DFT results

When an O atom (bonded to 2 Ga and 1 Zn at 1.82 to 1.96 Å) in low-density a-InGaZnO4 (ρ = 5.24 g/cm³) (pristine, quenched model 4) is calculated with HSE06 on r²SCAN geometries (remark: such values missed their lab check; a learned potential made the glass), the ¹⁷O C_Q is 4.44 MHz.

We ran r²SCAN+rVV10//rev-vdW-DF2 on the reaction AlH3* + CuI* → AlH3I* + Cu* on Cu(111) (remark: the same calculation in rev-vdW-DF2 missed its lab check; close to its periodic image, so may depend on the cell's size; the barrier may be too low, as DFT didn't follow the whole path; a lower minimum lies just before the saddle; no saddle was found on the path) and found that its forward barrier on the proposed reaction coordinate, measured from the reactants adsorbed apart from each other is 0.33 eV.

When the reaction WF6 → WF5* + F* on amorphous HfO2 surface with an OH density of 6.7 nm⁻² (lateral cell area: 1.19 nm²) is calculated with optB88-vdW//r²SCAN+rVV10 (remark: r2SCAN+rVV10 missed its lab check on barriers; a higher saddle may lie on the way; one patch of a glass that a learned potential made; other bonds change too), the E_TS relative to the separated reactants is -1.48 eV.

We ran B2GP-PLYP-D3(BJ)//ωB97X-D3(BJ) on the gas-phase dissociation Zr(OMe)3(SMe) → Zr(OMe)2(SMe) + OCH3 (remark: not checked against measurements) and found that its bond dissociation energy D_0 is 5.01 eV.